Computed values

DFT-PBE run on ordered Mg0.5Zn0.5O (R-3m, No. 166), V_Mg[0], 32-atom cell, chemical potentials of the pure elements finished: formation energy = 7.33 eV
DFT-PBEsol run on dhcp Cu, V_Cu[0] (site 1 of 2), 36-atom cell, chemical potentials of the pure elements (remark: doubtful) finished: formation energy = 1.18 eV
PET-OMat-S (machine-learned potential) run on ilmenite-type LiNbO3 (R-3, No. 148), Nb_Li[0], 40-atom cell, chemical potentials of the pure elements finished: formation energy = 2.40 eV
DFT-PBE run on SnGeSiN4 (Pm), neutral Ge-on-Si antisite (site 1 of 2), 28-atom cell, from the pure elements finished: formation energy = 2.30 eV
DFT (r2SCAN) run on ordered AlP0.8As0.2 (I-4, No. 82), Al_i[0], 40-atom cell, chemical potentials of the pure elements finished: formation energy = 4.46 eV
DFT (r2SCAN) run on Sc2InN3 (P-3m1), neutral Sc-on-In antisite, 36-atom cell, from the pure elements (remark: doubtful: it includes the strain energy of another functional's geometry) finished: formation energy = -4.36 eV
SCAN run on GeBiSbTe4, V_Sb[0] in a sheet, 28-atom cell, chemical potentials of the pure elements (remark: doubtful: it includes the strain energy of another functional's geometry) finished: formation energy = 1.01 eV
DFT (r2SCAN) run on Th2Ni17 (P63/mmc, No. 194), Ni_Th[0] (18-fold site), thorium-rich, 38 atoms/cell finished: formation energy = 5.00 eV
optB88-vdW run on TaMoSSe3 (P3m1), neutral Se-on-S antisite, 24-atom cell, from the pure elements (remark: doubtful: it includes the strain energy of another functional's geometry) finished: formation energy = 0.86 eV
revPBE run on Ga3V3N8 (Pm, No. 6), Vac_V[0] (site 1 of 3), 28-atom cell, chemical potentials of the pure elements (remark: doubtful: it includes the strain energy of another functional's geometry) finished: formation energy = 8.08 eV
PET-OMat-S+D3(BJ) (machine-learned potential) run on In5AlPAs5 (P1, No. 1), Al_As[0] (site 5 of 5), 24-atom cell, chemical potentials of the pure elements finished: formation energy = 2.21 eV
DFT-PBEsol run on ordered Sn0.75Ge0.25O2 (Cmmm, No. 65), V_O[0] (site 1 of 3), 48-atom cell, chemical potentials of the pure elements finished: formation energy = 3.99 eV
DFT (r2SCAN) run on B20 CoSi (P213), neutral Co vacancy, 32-atom cell, Si-rich finished: formation energy = 0.33 eV
DFT-PBEsol run on ordered In0.5Ga0.5Se (P4/mmm, No. 123), V_In[0], 32-atom cell, chemical potentials of the pure elements finished: formation energy = 0.11 eV
PET-MAD-S 1.6 (machine-learned potential) run on RuCu2Al6 (P-3m1), neutral Cu vacancy, 36-atom cell, from the pure elements finished: formation energy = 1.26 eV
DFT (r2SCAN) run on HfNb3C4 (R-3m, No. 166), C_i[0], 32-atom cell, chemical potentials of the pure elements (remark: doubtful: it includes the strain energy of another functional's geometry) finished: formation energy = 5.10 eV
MACE-MPA-0+D3(BJ) (machine-learned potential) run on ordered SnS0.5Se1.5 (P3m1, No. 156), Sn_S[0], 24-atom cell, chemical potentials of the pure elements finished: formation energy = 0.96 eV
DFT-PBEsol run on In5PAs2Sb2 (Cm), neutral As vacancy (site 2 of 2), 30-atom cell, from the pure elements finished: formation energy = 2.09 eV
SevenNet-l3i5+D3(BJ) (machine-learned potential) run on Si2GeO6 (C2), neutral Ge vacancy, 36-atom cell, from the pure elements finished: formation energy = 12.28 eV
DFT (LDA) run on MgCN2 (R-3m), neutral Mg vacancy, 32-atom cell, from the pure elements (remark: doubtful: it includes the strain energy of another functional's geometry) finished: formation energy = 7.05 eV
DFT (LDA) run on BaAg2TiS4 (I222), neutral Ti vacancy, 32-atom cell, from the pure elements finished: formation energy = 6.26 eV
DFT-PBEsol run on benitoite (BaTiSi3O9), Ti_i[0], 28-atom cell, chemical potentials of the pure elements finished: formation energy = 3.94 eV
SevenNet-0 (machine-learned potential) run on fcc Ir, V_Ir[0], 27-atom cell, chemical potentials of the pure elements finished: formation energy = 1.41 eV; vs experimental value: Ir (Fm-3m): vacancy formation energy = 1.97 eV
DFT-PBEsol run on IrPtNi2Si4 (Pm, No. 6), Ni_Pt[0], 32-atom cell, chemical potentials of the pure elements finished: formation energy = 0.39 eV